Computed values

the aqueous conversion of [Bi(H2O2)(OH)(H2O)4]²⁺ (distorted pentagonal pyramidal, singlet, ligand bound by 1 OH, protonated at O and coordinated O) to [Bi(HO2)(H2O)5]²⁺ (pentagonal pyramidal, singlet, ligand bound by 1 O, protonated at O) (balanced by liquid water; ligand, in any protonation state: peroxide) was studied in r2SCAN-D4/SMD//B3LYP-D4 with no outer waters (remark: not checked against measurements), where its ΔG°(25 °C) equals -3.1 kJ mol⁻¹.
the aqueous conversion of [SiF3(OH)(H2O)] (trigonal bipyramidal, singlet) to [SiF3(OH)] (tetrahedral, singlet) (balanced with H2O(l)) was studied in PBE0-D3(BJ)/SMD//B3LYP-D4 with no outer waters (remark: not checked against measurements), where its ΔG°(25 °C) equals -13.8 kJ mol⁻¹.